Q: What does DFT (PBEsol) give for Ni (Fm-3m) (in tension along [110], other stresses relaxed)?
A: The lateral strain ε<sub>lat</sub> normal to the plane containing the load axis and [001] at 10% longitudinal tensile strain is 0.2 % and the lateral strain ε<sub>lat</sub> normal to the plane containing the load axis and [001] at 12.5% longitudinal tensile strain is 0.4 %.

Task: estimate the PBEsol ΔSCF on r2SCAN+rVV10 geometries result for a C atom (bonded to H and 2 C; one of 3 alike) of intact adsorbed pyridine on amorphous InGaZnO<sub>4</sub> surface with OH at an areal density of 6.9 nm⁻² (coverage 0.86 per nm²) (remark: its lab check passed, but had no case like this; one small patch, and a learned potential made the glass; the surface is metastable, as it has a lower form; a bond of the surface opens).
Answer: carbon 1s ionisation energy referred to the adsorbate-free surface's vacuum level after calibration against a single measured line 290.22 eV

Q: What does rev-vdW-DF2 give for B at the P site of monolayer black phosphorus (free-standing) (remark: such values missed their lab check)?
A: The transition level ε(0/-) measured from the VBM is 1.11 eV, the transition level ε(0/-) measured down from the CBM is -0.33 eV and the charge-state transition energy E(0/-1) on the absolute vacuum scale is -4.05 eV.

Task: estimate the r2SCAN+rVV10 result for initially bare TiN(100), after replacing 5.6 N per nm² by 3 F each (0.71 nm² cell) (remark: a rebuilt layer, which a real surface needn't reach; from a provisional projection).
Answer: mean ICOHP per F-Ti bond, added F with 3 Ti neighbors -2.20 eV and average F–Ti ICOBI of added F atoms coordinated to 3 Ti 0.24

Task: estimate the rev-vdW-DF2 + harmonic transition-state theory result for inward migration of atomic oxygen at the (100) surface of rhodium (the most weakly bound atom of an adsorbed layer of 10.4 O atoms/nm² (6 per cell), with the others left on the surface, from its most stable site on the surface to that up to 2.15 Å deep) (remark: not checked against measurements; the layer reconstructs the surface, and other reconstructions may be lower).
Answer: log₁₀ k (T = 200 °C, k in s⁻¹) 1.3, log₁₀ k (T = 300 °C, k in s⁻¹) 3.3 and log₁₀ k (T = 400 °C, k in s⁻¹) 4.7

Task: estimate the scalar-relativistic r2SCAN result for the isolated neutral Cl–Ga diatomic system (lowest electronic state found, head-on collision, by centre-of-mass energy) (remark: not checked against measurements).
Answer: minimum interatomic separation R<sub>min</sub> in a collision at 1000 eV 0.505 Å and minimum interatomic separation R<sub>min</sub> in a collision at 3000 eV 0.3345 Å

Task: estimate the r2SCAN ΔSCF result for the complex formed by a substitutional Ge impurity and a substitutional As impurity (Ge<sub>Si</sub>–As<sub>Si</sub>) in diamond cubic Si (#227) (charge +1, atom: As with 3 Si at 2.41 to 2.42 Å and 1 Ge at 2.48 Å, part of the defect) (remark: such values missed their lab check; one k-point can split like atoms by about 0.3 eV).
Answer: As 3d XPS chemical shift vs. As on the Si site (q = +1) -0.06 eV, initial-state contribution to the As 3d core-level shift relative to substitutional As on the Si site in charge state +1 -0.04 eV and final-state component of the As 3d CLS (vs. As_Si with q = +1) -0.02 eV

Task: estimate the HSE06 ΔSCF on r2SCAN+rVV10 geometries result for a surface Hf atom (bonded to 6 O and H; 3.3 Å below the adsorbate-free surface's top heavy atom) beside intact adsorbed SiH3(NiPr2) on amorphous HfO<sub>2</sub> surface with OH at an areal density of 6.7 nm⁻² (coverage 0.84 per nm²) (remark: its lab check passed, but had no case like this; one small patch, and a learned potential made the glass; less sure for a transition metal in a compound).
Answer: Hf 4f7/2 CLS relative to the substrate component 0.23 eV

Task: estimate the PBEsol ΔSCF on r2SCAN geometries result for Pt on Zr's site in monoclinic ZrO2 (P21/c) (charge -2, atom: Zr with 7 O at 1.96 to 2.30 Å, 4.1 Å from the defect) (remark: such values missed their lab check, which had only other elements).
Answer: Zr 3d BE shift vs. pristine crystal -0.65 eV

Q: What does ωB97M-V//ωB97X-D3(BJ) give for the gas-phase dissociation Mg(EtCp)⁻ → Mg + EtCp⁻ (remark: not checked against measurements)?
A: The dissociation energy D_0 is 1.07 eV.

Task: estimate the CCSD(T)//ωB97X-D3(BJ) result for the gas-phase dissociative electron attachment e⁻ + InMe2(OH) → InMe2⁻ + OH (remark: not checked against measurements).
Answer: thermodynamic threshold (T = 0 K) 2.73 eV

Task: estimate the harmonic transition-state theory on optB88-vdW//rev-vdW-DF2 result for the splitting of surface-bound NH into adsorbed hydrogen and nitrogen atoms on Si-terminated CoSi<sub>2</sub>(111) (remark: the same calculation in rev-vdW-DF2 missed its lab check on barriers; the surface itself rearranges).
Answer: log10 of the reverse rate constant in s⁻¹ at 300 °C, per site at unit coverages 4.1

Task: estimate the ωB97X-D3(BJ) result for gaseous SnMe3(OH)⁻ (doublet, anion of: hydroxotrimethyltin) (remark: the ion is at best metastable).
Answer: zero-point energy correction 3.197 eV

Task: estimate the B2GP-PLYP-D3(BJ)//ωB97X-D3(BJ) result for the H-loss channel forming SiOBr⁻ in DEA to gaseous Si(O)HBr (remark: not checked against measurements).
Answer: thermodynamic threshold (T = 0 K) 0.20 eV

Q: What does r2SCAN + T-matrix and Boltzmann transport give for a Si-on-Ga substitution (Si<sub>Ga</sub>) in zincblende GaP (charge +1, no free-carrier scattering, 1e20 defects/cm³) (remark: this method missed its lab check on dopants that give free carriers)?
A: The lattice thermal conductivity at room temperature with defect scattering from the mass difference only is 78.9 W m-1 K-1.

Q: What does DFT (LDA) give for wurtzite Al<sub>0.67</sub>Sc<sub>0.33</sub>N carrying Mg on the cation sublattice at 8.33% site occupancy and O on the anion sublattice at 8.33% site occupancy (stress-free, one quasi-random Al28Sc16Mg4N44O4 cell) (remark: not checked against measurements)?
A: The unit-cell edge length a is 3.279 Å and the c-axis lattice constant is 4.850 Å.